DFT (r2SCAN) gives ZrMnC (P$\bar{6}$2m) a field gradient Vzz (Zr) of -0.24 ×10²¹ V/m², a field gradient's asymmetry (Zr) of 0.01, a quadrupole coupling size (Zr) of 1.04 MHz, a highest NQR line (Zr) of 0.312 MHz, a field gradient Vzz (Mn) of 0.84 ×10²¹ V/m² and a field gradient's asymmetry (Mn) of 0.62. DFT (r2SCAN) gives Ti$_2$AlSn$_3$ (Amm2) a unscreened plasma energy of free electrons of 2.92 eV, a least unscreened plasma energy over polarisations of 2.24 eV, a lowest plasmon of 15.61 eV, a sunlight absorbed by an opaque piece of 47 %, a daylight through a 10 nm film of 19 % and a width of hyperbolic range of 0.00 eV. r2SCAN+rVV10 gives LiMnUSe$_4$ (Imma) a plasma frequency of 1.09 eV, a rms Fermi velocity of 1.96 ×10⁵ m/s, a resistivity times mean free path of 88.2 ×10⁻¹⁶ Ω m², a lowest plasma frequency of 0.87 eV, a highest plasma frequency of 1.35 eV and a resistivity times mean free path along best axis of 57.2 ×10⁻¹⁶ Ω m². r2SCAN+rVV10 gives CsBiGeS$_4$ (P2$_1$/c) a nearest neighbours (Ge–S) of 2.20 Å, a nearest neighbours (Bi–S) of 2.74 Å and a nearest neighbours (Cs–S) of 3.45 Å. DFT (r2SCAN) predicts that La$_2$Ga$_3$Sn$_3$ (Pmmm) has a field gradient Vzz (La) of 2.58 ×10²¹ V/m², a field gradient's asymmetry (La) of 0.90, a quadrupole coupling size (La) of 12.9 MHz and a highest NQR line (La) of 2.52 MHz. r2SCAN+U+rVV10 gives molybdenum triiodide (P6$_3$/mcm) a hole mass (in the ab plane) of 1.2 m_e and a hole mass (along c) of 1.5 m_e. r2SCAN+rVV10 predicts that AmCl$_5$ (P$\bar{1}$) has an electrons per atom (filled shells, Am 6d) of 1.7, an electrons per atom (filled shells, Am 5f) of 6.3, a band centre from the valence band top (filled shells, Am 5f) of -0.87 eV, an electrons per atom (filled shells, Cl 3p) of 5.2 and a band centre from the valence band top (filled shells, Cl 3p) of -2.85 eV. DFT (r2SCAN) predicts that Ge$_3$Se$_4$ (C2/m) (remark: metallic, and in good metals electrons carry most of the heat) has a bulk over shear modulus of 2.18, a longitudinal sound speed of 3.87 km/s, a transverse sound speed of 2.07 km/s, a mean sound speed of 2.31 km/s, a Debye temperature of 242 K and a minimum lattice thermal conductivity of 0.55 W/(m K). DFT (r2SCAN) gives Hf$_2$ZrIrN (Cmcm) a resistivity times mean free path along worst axis of 33.3 ×10⁻¹⁶ Ω m². r2SCAN+rVV10 gives C$_{22}$H$_{28}$Cd$_2$Cl$_2$N$_4$O$_6$ (P$\bar{1}$) an electron mass (at 17° from b) of 0.82 m_e and an electron mass (at 16° from a) of 5.5 m_e. DFT (r2SCAN) predicts that Cu$_2$Ag$_2$Zn$_3$ (C2/m) has a colour CIELAB (L*) of 87, a colour CIELAB (a*) of 6, a colour CIELAB (b*) of 12 and a colour CIELAB (C*) of 14. DFT (r2SCAN) gives Nb$_3$AuGa (P2$_1$3) a nearest neighbours (Au–Ga) of 2.61 Å and a nearest neighbours (Nb–Ga) of 2.80 Å.